Simulation summary

Zn₃MgF₈ (Immm, No. 71) was studied in DFT (PBEsol), where its mean distance from Zn to its 6 nearest neighbours equals 2.038 Å.